DFT-r2SCAN predicts that vanadium substituting for aluminum in monoclinic ordered Ga0.125Al0.875N (Cm) (ordered alloy, Wyckoff position 4b, coordinated by 4 N at an average distance of 1.89 Å) has a number of singly occupied orbitals in the +2 charge state of 0.0, a number of singly occupied orbitals in the +1 charge state of 1, a number of singly occupied orbitals in the 0 charge state of 2, a number of singly occupied orbitals in the -1 charge state of 3, an on-site magnetic moment of V in the +1 charge state, integrated over the PAW sphere of 0.96 μB and an on-site magnetic moment of V in the 0 charge state, integrated over the PAW sphere of 1.80 μB.

DFT-r2SCAN gives Ni on Al's site in CuAu-ordered GaAlAs2 (P-4m2) (an ordered alloy) a number of singly occupied orbitals in the 0 charge state of 3, a number of singly occupied orbitals in the -1 charge state of 2, a number of singly occupied orbitals in the -2 charge state of 1, an on-site magnetic moment of Ni in the 0 charge state, integrated over the PAW sphere of 1.27 μB, an on-site magnetic moment of Ni in the -1 charge state, integrated over the PAW sphere of 1.16 μB and an on-site magnetic moment of Ni in the -2 charge state, integrated over the PAW sphere of 0.73 μB.